Computed values

Formula & Space group & Case & Functional & Remark & Result \\
\hline
Heusler compound CrRu$_{2}$Si & - & - & PET-OMat-S (machine-learned potential) & not the ground state & cell volume per atom 12.9 Å^3/atom \\
Ag$_{3}$Al$_{4}$(100) surface & C2/m, #12 & film 5.7 angstroms in thickness & DFT (PBEsol) & - & surface energy 1.14 J/m² \\
Ga2AlSb3 & Cm & - & DFT (r2SCAN) & doubtful: it includes the strain energy of another functional's geometry & formation energy -0.23 eV/atom \\
ordered Al$_{0.5}$Ga$_{0.5}$N(11$\bar{2}$0) surface & P3m1, #156 & film 6.3 angstroms in thickness & PET-MAD-S 1.6 (machine-learned potential) & - & surface energy 2.16 J/m² \\
HfSSe & P3m1, #156 & sheet, 1 ML & PBE+D3(BJ) & - & VBM depth below vacuum 5.71 eV \\
Al$_{2}$AuCu & P2$_{1}$/m, #11 & - & PET-MAD-S 1.6 (machine-learned potential) & - & bulk modulus B 101 GPa \\
HfTiGe2 & Amm2 & (010) surface, 5.7 Å film & r2SCAN+rVV10 & - & density of states within about 0.2 eV of the Fermi energy 0.800 states/eV per atom \\
gamma''-FeN(110) surface & - & film 6.0 angstroms in thickness & DFT (r2SCAN) & - & CBM depth below vacuum 5.05 eV \\